Simulation summary

| crystal | system | theory | remark | binding energy (positive if bound) relative to 3 separate atoms of interstitial H 8.5 Å into the Si (Fermi level at mid-gap of Si) [eV] | binding energy (positive if bound) relative to 3 separate atoms of interstitial H 8.5 Å into the Si (Fermi level at the CBM of Si) [eV] |
|---|---|---|---|---|---|
| Si vacancy containing 3 H atoms close to the interface between Si3N4 and the underlying Si(001) | at a depth of 1.2 Å in the Si from interface 1 | HSE06 | one site in one model; includes a wider rearrangement of the stack; the carrier is trapped on other atoms nearby; not checked against measurements | 5.36 | 5.09 |